DFT results

Calculations on a Si atom (bonded to 4 F, and to O of the surface) of intact adsorbed SiF4 on amino-functionalized (001) facet of monoclinic-phase HfO$_{2}$, carrying 3.8 NH$_{2}$ bridges and 3.8 OH bridges per nm² (adsorption density 0.95 nm⁻²) with PBEsol ΔSCF on r²SCAN+rVV10 geometries (remark: not checked against measurements; the surface is metastable, as it has a lower form) yield a core-level Si 2p3/2 binding-energy shift (relative to Si bonded to 4 F in gaseous SiF4) of -3.82 eV.